Simulation summary

Bi2CdS4 (space group I-42d), at 2 GPa | LDA | average volume per atom 24.1 A^3/atom
GaIn3Se3S (space group P3m1) | r²SCAN+D4 | hole effective mass (harmonic mean over directions) 0.254 m_0
Nb2SrBaO6 (space group R-3m), fixed BaSrTi2O6 cell | LDA | average nearest-neighbor distance ⟨dNN⟩ 2.111 angstrom | average nearest-neighbor distance at the 6-coordinate Nb site 1.950 angstrom
SnTiS2Te2 (space group Pm), on the lattice of SnGeS2Te2 | optB88-vdW | DOS within ~0.2 eV of EF 0.441 states/eV per atom
Ru4LaCe (space group F-43m), external pressure of 16 GPa | MS2 | computed bandgap 0.00 eV
Al2PBi (space group P3m1) | PBE+D3(BJ) (remark: doubtful: it includes the strain energy of another functional's geometry) | heat of formation -0.07 eV per atom
thortveitite-type cadmium pyrovanadate, biaxially strained by -3.6% in the (001) plane | r2SCAN | maximum first-shell O–neighbour separation r_max 1.755 angstrom | out-of-plane strain normal to (001) 4.494 %
fcc ruthenium metal | AM05 | DOS within ~0.2 eV of EF 1.010 states/eV per atom | average band velocity magnitude at EF 7.135 10⁵ m/s